Calculated properties

DFT (r2SCAN) gives a (10-14)-oriented Sc₂GeSe surface (R-3m, rhombohedral) a surface energy σ of 0.73 J m⁻².

DFT (r2SCAN) predicts that a (103)-oriented MoSi2-type Hf₂Cu surface has a surface energy σ of 1.95 J m⁻².

DFT (r2SCAN) predicts that a (0001)-oriented Tm₃Rh₄Cd surface (R-3m, rhombohedral) has a surface energy σ of 1.67 J m⁻².

r2SCAN+rVV10 gives a (103)-oriented AgCu₂AsTe₄ surface (I-42m, tetragonal) a surface energy σ of 0.42 J m⁻².

DFT (r2SCAN) predicts that a (011)-oriented Dy₂ZrS₅ surface (Pnma, orthorhombic) has a surface energy σ of 0.69 J m⁻².

r2SCAN+U predicts that a (10-11)-oriented KCrO₂ surface (R-3m, rhombohedral) has a surface energy σ of 0.89 J m⁻².

r2SCAN+rVV10 gives the (110) surface of In3Se4 (I-42m) a surface energy σ of 0.29 J m⁻².

DFT-PBEsol predicts that a (210)-oriented ZrCu₄Ag surface (F-43m, cubic) has a surface energy σ of 2.03 J m⁻².